Relaxed structures from a DFT study of the reaction ScBr3* → ScBr2* + Br* on Al/Sc-terminated Al3Sc(111) precovered with 3.4 CH3CH(CH2)CH3 per nm²

They can include metastable forms and reference structures, such as a clean host or a free molecule. Learned potentials proposed many of the starting structures, and made any amorphous part.

A slab (Al48C16H36Sc16), relaxed in rev-vdW-DF2 with the first 32 atoms held:
116
Lattice="11.5808 0 0 -5.7904 10.0292 0 0 0 25" pbc="T T F"
Sc 0 0 6
Al 2.895 0 6
Sc 5.79 0 6
Al 8.686 0 6
Al -1.448 2.507 6
Al 1.448 2.507 6
Al 4.343 2.507 6
Al 7.238 2.507 6
Sc -2.895 5.015 6
Al 0 5.015 6
Sc 2.895 5.015 6
Al 5.79 5.015 6
Al -4.343 7.522 6
Al -1.448 7.522 6
Al 1.448 7.522 6
Al 4.343 7.522 6
Al 1.448 0.836 8.364
Al 4.343 0.836 8.364
Al 7.238 0.836 8.364
Al 10.133 0.836 8.364
Sc 0 3.343 8.364
Al 2.895 3.343 8.364
Sc 5.79 3.343 8.364
Al 8.686 3.343 8.364
Al -1.448 5.85 8.364
Al 1.448 5.85 8.364
Al 4.343 5.85 8.364
Al 7.238 5.85 8.364
Sc -2.895 8.358 8.364
Al 0 8.358 8.364
Sc 2.895 8.358 8.364
Al 5.79 8.358 8.364
Al -0.014 1.676 10.708
Al 5.776 1.691 10.695
Al 4.33 4.193 10.736
Sc -0.043 6.694 10.713
Sc 5.743 6.71 10.746
Al -4.326 9.175 10.746
Al -1.491 9.201 10.695
Al 1.458 9.178 10.731
Al 4.3 9.189 10.726
Sc 2.879 1.694 10.769
Sc 8.673 1.675 10.764
Al -1.45 4.193 10.806
Al 1.42 4.174 10.837
Al 7.208 4.166 10.825
Al -2.947 6.677 10.774
Al 2.858 6.695 10.83
Al -1.523 7.661 12.999
Sc 0.001 10.028 12.989
Sc 5.8 9.998 13.007
Al -1.285 2.474 13.055
Al 4.505 2.515 13.059
Al 5.796 4.978 13.052
Al 1.413 7.525 13.132
Sc 2.911 4.995 13.217
Al -4.331 7.521 13.218
Al -2.913 9.992 13.17
Al 2.899 9.953 13.161
Al 7.269 2.44 13.315
Sc 8.706 4.969 13.257
Al -0.041 5.094 13.326
Al 1.474 2.458 13.353
Al 4.351 7.538 13.388
H -0.888 6.851 15.023
C -1.083 5.758 15.107
C 7.78 3.144 15.2
C 2.05 3.177 15.213
H 2.602 4.148 15.284
H 8.076 4.215 15.314
H -2.191 5.727 15.285
C 4.079 6.72 15.28
H 3.428 5.816 15.363
H 8.659 2.567 15.542
H 1.064 3.424 15.631
H 5.081 6.363 15.597
H 1.545 0.454 15.736
H 6.284 0.835 15.663
H 3.66 1.81 15.743
H 5.682 3.266 15.74
H 4.802 9.41 15.704
H 2.634 8.204 15.921
C 2.746 2.227 16.212
C 6.627 2.928 16.211
H -0.853 3.226 16.258
H 0.666 5.321 16.288
C 3.55 7.726 16.326
C -0.425 5.372 16.456
C 1.841 1.058 16.61
C 6.485 1.447 16.563
C 4.573 8.825 16.614
H 7.418 1.062 17.011
C -0.907 4.032 17.007
H 5.519 8.394 16.984
H 0.921 1.424 17.095
H -0.253 7.443 17.145
H 3.833 3.839 17.22
H 6.937 4.829 17.249
H 2.355 0.385 17.316
H 5.665 1.277 17.276
H -1.954 4.112 17.329
H 4.198 9.532 17.371
C 3.16 3.005 17.468
C 6.829 3.757 17.486
H 2.412 6.233 17.451
C -0.668 6.482 17.489
C 3.169 7.012 17.629
H -1.749 6.622 17.659
H -0.309 3.729 17.881
H 2.271 3.429 17.964
H 7.733 3.433 18.025
H 4.053 6.526 18.076
H 3.671 2.354 18.196
H 5.976 3.647 18.173
H 2.76 7.719 18.368
H -0.201 6.235 18.455
